{"compound": "Fe1 P1 Zr1", "space_group": "Pnma", "system": "spin-restricted", "method": "r²SCAN", "formation energy [eV/atom]": -0.96}
{"compound": "B4 Mg2 Ni5", "space_group": "Fmmm", "method": "r²SCAN", "formation energy [eV/atom]": -0.23}